Computed values

Crystal  Symmetry  Case  Functional  Remark  A$_{iso}$(⁶⁹Ga) [MHz]  b(⁶⁹Ga) (axial hf term, A∥ = a + 2b) [MHz]
wurtzite gallium nitride  P6$_3$mc  cobalt interstitial defect (Co$_{\mathrm{i}}$), charge +1, spin 1, about C3v symmetry, nucleus: Ga with 4 N at 1.94 to 1.95 Å, 4.06 Å from the atom with the most spin, mean of 3 alike  HSE06 hybrid DFT  the isotropic part lacks core polarization  43.0  2.36
beta-gallium oxide  C2/m  fluorine substitutional on oxygen adjacent to a gallium vacancy (F$_{\mathrm{O}}$–V$_{\mathrm{Ga}}$), charge -1, spin 1/2, on the Ga site with 4 O at a mean 1.84 Å and the O site with 3 Ga at a mean 1.91 Å, about Cs symmetry, nucleus: Ga with 4 O at 1.83 to 1.87 Å, 3.23 Å from the atom with the most spin, mean of 2 alike  r²SCAN on HSE06 geometries  the isotropic part lacks core polarization; in a test radical the isotropic part was over 25% off the all-electron value  -3.38  0.41
IGZO  P2/m  indium vacancy (V$_{\mathrm{In}}$), Ga and Zn ordered in rows, charge -2, spin 1/2, on the In site with 6 O at a mean 2.19 Å, about Cs symmetry, nucleus: Ga with 5 O at 1.87 to 2.19 Å, 3.7 Å from the atom with the most spin, mean of 2 alike  HSE06 hybrid DFT  the isotropic part lacks core polarization  -2.83  0.37